Calculated properties

Task: estimate the r²SCAN+rVV10 result for a surface Ru atom (bonded to 6 Al and 4 Ru, and to O of the adsorbate; 0.1 Å above the adsorbate-free surface's top heavy atom; one of 2 alike) beside reacted N2O (split into N2 (on Ru) and O (on Al and Ru)) on pristine RuAl(110) (areal coverage of 1.00 per square nanometer) (remark: other products may be lower).
Answer: shortest bond length Ru-Al 2.55 Å, longest bond length Ru-Al 2.76 Å, shortest bond length Ru-Ru 2.92 Å, longest bond length Ru-Ru 3.02 Å and bond length Ru-O (to the adsorbate) 2.02 Å